DFT results

1. monoclinic hafnium dioxide, Mo_Hf, charge +1, spin 1/2, about C1 symmetry, nucleus: Hf with 7 O at 2.04 to 2.23 Å, 3.41 Å from the atom with the most spin: DD-PBE0 on HSE06 geometries (remark: hardly checked against measurements for such a metal; the isotropic part lacks core polarization) isotropic component of the ¹⁷⁷Hf hyperfine tensor 23.9 MHz, ¹⁷⁷Hf anisotropic hyperfine parameter b (A∥ = a + 2b) 1.16 MHz